First-principles data

When tetragonal YHf2NbO8 (I-4m2, tetragonal) is calculated with BLYP (remark: doubtful: it includes the strain energy of another functional's geometry), the formation energy from the elements is -3.18 eV atom⁻¹.
When tetragonal TaIr3Mg2 (P4/mmm, tetragonal) (at a pressure of 5 GPa) is calculated with LDA, the electronic density of states near the Fermi level (within about 0.2 eV) is 0.390 states/eV per atom.